First-principles data

CoMoSi (P4/nmm, No. 129) / DFT-LDA / density of states within about 0.2 eV of the Fermi energy 0.644 states/eV per atom
SnGe2SeTe2 (P-3m1), +3% biaxial strain in the (11-20) plane, other dimensions held / DFT (PBEsol) / density of states within about 0.2 eV of the Fermi energy 0.030 states/eV per atom / E(ε) − E(0) 17.84 meV per atom / direction-averaged in-plane stress σ_ip (positive for tension) 3.513 GPa
Al4Nb2Lu (I4/mmm, No. 139), under biaxial strain of +3% in the (001) plane / N12-SX / density of states within about 0.2 eV of the Fermi energy 0.374 states/eV per atom
TiN2 (Pnnm, No. 58), fixed RuN2 cell / DFT-LDA / density of states within about 0.2 eV of the Fermi energy 0.163 states/eV per atom
TiPo (P63/mmc, No. 194) / DFT-LDA / density of states within about 0.2 eV of the Fermi energy 0.881 states/eV per atom / Fermi-surface average of v_F 1.920 10⁵ m/s
4H-Ag (P63/mmc), -3% uniaxial strain along [0001] / SCC-DFTB (tight binding) / density of states within about 0.2 eV of the Fermi energy 0.345 states/eV per atom / Fermi-surface average of v_F 11.37 10⁵ m/s
Al2Co4OsCr (R-3m, No. 166) / LDA+SOC / density of states within about 0.2 eV of the Fermi energy 0.972 states/eV per atom / maximum spin magnetic moment on a single atom 1.804 μB / largest orbital moment magnitude on any atom 0.074 μB
Ru8W (I4/mmm, No. 139) / HSE12s / density of states within about 0.2 eV of the Fermi energy 0.861 states/eV per atom